Within G0W0 from r2SCAN, with spin-orbit coupling where it matters, averaged at 300 K, over all directions, TiSnO4 (titanium tin oxide) [Cmmm, no. 65] is found to have a mean electron mass by G0W0 of 0.75 mₑ. SrNiAs2 (strontium nickel arsenide) [Cmcm, no. 63] was studied in r2SCAN+rVV10, where its ratio of the second-greatest to the greatest of the three principal plasma energies equals 0.83, its share of sunlight that a flat surface absorbs equals 45 % and its transmittance of daylight through a film 10 nm thick equals 36.6 %. Within r2SCAN+rVV10, Pb4SnTe5 (lead tin telluride) [R-3m, no. 166] is found to have a bulk modulus of 45 GPa. Ti2TcAl intermetallic [Fm-3m, no. 225] was studied in r2SCAN with the coupling to phonons, where its Sommerfeld coefficient γ in r2SCAN, with any correction for spin-orbit coupling equals 4.06 mJ/(mol K²). pyrochlore Ca2Ir2O7 was studied in r2SCAN, with independent particles, where its film's extinction coefficient k at 248 nm equals 1.08 and its film's refractive index n at 248 nm equals 1.77. Within r2SCAN+rVV10, CuMg2AlSe4 (copper magnesium aluminum selenide) [Pmn21, no. 31] is found to have a bulk modulus of 60 GPa. Within r2SCAN+rVV10, As1 P1 Pt1 [P213, no. 198] is found to have a density of 9.99 g/cm³, an energy above competing phases of 17 meV/atom and a cohesive energy of 4.92 eV/atom. smirnite (Bi2O2(TeO3)) (gap: HSE06, wavelength: 589, thickness: 500) was studied in r2SCAN meta-GGA, where its theoretical Kane energy of the transition across the least direct gap equals 0.25 eV. Within r2SCAN meta-GGA, YSbSe3 [P21/m] is found to have a bulk modulus of 22 GPa. Within r2SCAN+rVV10, the (111) surface plane of Fe5B2 (iron boride) [Cmmm, no. 65] is found to have a work function of 5.04 eV. Ba3Sr4O7 (barium strontium oxide) [R-3m, no. 166] was studied in HSE06 hybrid DFT, where its net magnetic moment equals 0.00 μB per atom. Within G0W0 from r2SCAN, In1 S1 Te1 [P21/c, no. 14] is found to have an electrons' onset of fast impact ionisation by G0W0 of 5.2 eV, a theoretical band gap by G0W0, as the ionisation rates use it of 0.70 eV, a holes' onset of fast impact ionisation by G0W0 of 4.1 eV and a lifetime of electrons 15 eV above the conduction bottom by G0W0 of 0.54 fs. Nb3GaSi (niobium gallium silicide) [Cmmm, no. 65] was studied in r2SCAN meta-GGA, where its net magnetic moment equals 0.00 μB per atom. NdRu2B2 (neodymium ruthenium boride) [Fddd, no. 70] was studied in isotropic Eliashberg theory in r2SCAN, where its superconducting temperature by isotropic Eliashberg theory in r2SCAN, with any correction for spin-orbit coupling equals 1.0 K. Within r2SCAN+rVV10, As3 Ga5 Se3 [Pmm2, no. 25] is found to have a formation energy of -0.55 eV per atom. ScTaPt6 [P4/mmm] was studied in r2SCAN meta-GGA, where its density equals 18.46 g/cm³, its energy above competing phases equals 6 meV/atom, its cohesive energy equals 6.69 eV/atom and its states at Fermi level equals 0.10 per eV per atom. Within r2SCAN+rVV10, CdMnGa4Se8 (cadmium manganese gallium selenide) [P-4, no. 81] is found to have a net magnetic moment of 0.00 μB per atom. Within HSE06 hybrid DFT, S1 Te3 Zn4 [P-43m, no. 215] is found to have a theoretical band gap of 2.06 eV. CaCdO2 (calcium cadmium oxide) [Pmma, no. 51] was studied in HSE06 hybrid DFT, where its static dielectric constant equals 10.6. Within r2SCAN meta-GGA, the (111) surface plane of inverse Heusler Fe2CoAl is found to have a surface energy of 2.44 J/m². O14 Rb2 Te2 U3 [P-1, no. 2] was studied in r2SCAN+rVV10, where its shear modulus equals 20 GPa and its Young's modulus equals 52 GPa. As1 In1 S4 [I-4, no. 82] was studied in r2SCAN+rVV10, where its net magnetic moment equals 0.00 μB per atom. Ag2 Cd1 Ge1 Te4 [I-4, no. 82] was studied in strained cells' levels (r2SCAN, without spin-orbit coupling), where its electrons' deformation potential equals 4.9 eV. Ca2 Cd3 S1 Se4 [I-4m2, no. 119] was studied in HSE06 hybrid DFT, where its theoretical band gap equals 2.15 eV. LaRhGa6 intermetallic [P4/mmm, no. 123] was studied in r2SCAN meta-GGA, where its shear modulus equals 40 GPa and its Young's modulus equals 106 GPa. Within HSE06 hybrid DFT, Ga2 S1 Si1 [I-42d, no. 122] is found to have a complexity factor of the holes in HSE06 of 5.5, a hole mass in HSE06, in the lightest direction of 0.75 mₑ, a hole mass in HSE06, in the heaviest direction of 0.82 mₑ, a least vertical distance from the holes' band to the next, near its edge, in HSE06 of 0.02 eV, an assured complexity factor of the holes in HSE06 of 2.9 and an assured density-of-states mass of the holes in HSE06 of 1.93 mₑ. Within r2SCAN meta-GGA, Zr6PtBi2 intermetallic [P-62m, no. 189] is found to have a net magnetic moment of 0.00 μB per atom. chalcopyrite AgAlS2 (temperature: 600, bands: hse06, carriers: holes, doping: 19) was studied in AMSET without the carriers' screening of phonons (r2SCAN's bands fitted to HSE06's, with spin-orbit coupling), where its mobility of holes at 600 K by AMSET equals 2 cm²/(V s), its mobility of holes at 600 K by AMSET along the second-best axis equals 2 cm²/(V s), its share of polar phonons in the pure crystal's scattering of holes at 600 K equals 88 %, its rate at which polar phonons scatter holes in the pure crystal at 600 K equals 301.2 per ps, its mobility with 10¹⁹ holes per cm³ at 600 K by AMSET equals 2 cm²/(V s) and its conductivity with 10¹⁹ holes per cm³ at 600 K by AMSET equals 3 S/cm. Within r2SCAN meta-GGA, LaCu2Ga2 [I4/mmm] is found to have a volume of 18.4 Å³ per atom. Within Boltzmann equation in r2SCAN+U, MnZr2O6 (manganese zirconium oxide) [C2/m, no. 12] (remark: without scattering by spins) is found to have a ratio of the best direction's lattice thermal conductivity to the worst's at 300 K by the Boltzmann equation in r2SCAN+U of 1.45, a lattice thermal conductivity in its worst direction at 300 K by the Boltzmann equation in r2SCAN+U of 11.59 W/(m K) and a mean lattice thermal conductivity in r2SCAN+U at 300 K of 14.8 W/(m K). stillwellite-type BaBPO5 was studied in r2SCAN+rVV10, where its density equals 4.24 g/cm³, its energy above competing phases equals -27 meV/atom and its cohesive energy equals 6.25 eV/atom. Within r2SCAN+U, CaMn2SnO6 (calcium manganese tin oxide) [R3, no. 146] is found to have a density of 5.21 g/cm³ and an energy above competing phases of 58 meV/atom.